| Crystal | System | Theory | Remark | Result |
|---|---|---|---|---|
| step cyclo[C(CH₃)(SiI₃)CHCHCHCH]* → (MeCp)* + SiI₃* on scandium/silicon-terminated ScSi(010) (axes c < a < b) | - | rev-vdW-DF2 | this method missed its lab check; it probably has a faster way to split; only an estimate, as no saddle converged; a reactant or product has no intact minimum | apparent activation energy relative to the gas-phase reactant -1.73 eV |
| α-quartz SiO2(10-10) with 7.6 vicinal silanols per nm² | C atom (in C5H16NSi, which has no bond to the surface; bonded to 3 H and Si; C-Si 1.85 Å; one of 2 alike) of reacted SiMe3(NMe2) (turned into C5H16NSi (with H from the slab, with no bond to the surface)), coverage 0.76 per nm² | r2SCAN on r2SCAN+rVV10 geometries | other products may be lower | Bader charge on C in the ground state -0.80 e; QTAIM charge of C in the presence of the core hole, including the hole's charge -1.43 e; gain in QTAIM electron population of the adsorbate due to the core hole (exaggerates the charge transfer) 0.06 |
| bare AlN(10-10) | Co atom (in C12H10Co2O6; bonded to 5 C, and to Al of the surface) of reacted dicobalt hexacarbonyl tert-butylacetylene (rearranged), coverage 0.59 per nm² | HSE06 ΔSCF on r2SCAN+rVV10 geometries | not checked against measurements; other products may be lower; less sure, as electrons probably drifted into a level that the hole pulls down; less sure for a transition metal in a compound | core-level Co 2p3/2 binding-energy shift (relative to Co bonded to 5 C and Co in gaseous CCTBA) -0.82 eV |
| a-In–Ga–Zn–O with cation ratio In:Ga:Zn = 4:1:1 | O atom (bonded to 4 In; 3.75 Å from the defect) at interstitial H (charge -1; as a hydroxyl; nearest metals In at 2.5 Å, In at 2.7 Å, In at 2.8 Å, In at 3.2 Å and In at 3.3 Å) | HSE06 on r2SCAN geometries | such values missed their lab check; a learned potential made the glass; metals trap two of the electrons, and in HSE06 such forms are almost never as stable as charge +1; includes a lasting rearrangement of the glass | ¹⁷O quadrupole coupling constant (C_Q) 1.25 MHz |
| gaseous SnF(NH2)2 | name: diamidofluorotin | binary-encounter-Bethe (BEB) theory on G0W0 levels//ωB97X-D3(BJ) | not checked against measurements | total electron-impact ionization cross section Q_ion(70 eV) 10.6 Å²; total electron-impact ionization cross section Q_ion(100 eV) 10.4 Å²; total electron-impact ionization cross section Q_ion(200 eV) 8.45 Å²; total electron-impact ionization cross section Q_ion(500 eV) 5.06 Å²; total electron-impact ionization cross section Q_ion(1000 eV) 3.09 Å² |
| amorphous In-Zn-O with In:Zn = 2:1 | O atom (neighbours Zn at 1.94 Å (which has 4 O), In at 2.05 Å (4 O), In at 2.10 Å (5 O); 3.28 Å from the defect) at an O vacancy holding one H (charge +1; as H on metal; the missing O was bonded to 1 In and 2 Zn; nearest metals Zn at 1.9 Å, In at 1.9 Å, Zn at 2.4 Å, In at 3.4 Å and In at 3.5 Å) | r²SCAN | not checked against measurements; a learned potential made the glass; without the cell's charged background, about 0.2 eV higher per unit of positive charge; with the core hole its sign may differ | initial-state chemical shift of the O 1s binding energy from its mean in the defect-free film -0.08 eV; O 1s binding energy shift in the initial-state approximation, relative to the same atom without the defect -0.22 eV |
| pristine MgO(100) | ordered monolayer of the thiol C12H26S (R-SH → RS* + H*, R = dodecyl, H* on a surface anion), areal density 3.25 nm⁻², 2-molecule supercell | rev-vdW-DF2 | not checked against measurements; protons moved, so the layer isn't quite the equation's product | energy change per molecule on reaction of the gas with the uncoated surface (negative if energy is released) -1.47 eV; areal reaction energy ΔE/A (uncoated surface and gas as reference, ΔE < 0 favorable) -4.8 eV/nm² |
| one Cd atom on free-standing graphene with a six-atom hole (one ring) whose 6 rim atoms each carry one F | - | r2SCAN+rVV10 | this method missed its lab check; a lower state that displaces an atom of the sheet isn't counted; a site away from the opening is lower | adsorption energy at the most stable site, relative to the isolated atom (positive = bound) 0.11 eV; formation energy at the most stable site, referenced to bulk Cd 1.22 eV; relative energy of the deepest site (zero: adatom on pristine sheet) 0.07 eV |